Calculated properties

* ordered Ta0.5Nb0.5N [P-6m2, No. 187], Hf-on-Ta substitution (Hf_Ta), 1/8 substitution: GGA-PBE (remark: doubtful) electronic DOS in a window of about ±0.4 eV centered on the Fermi energy 0.176 states/eV per atom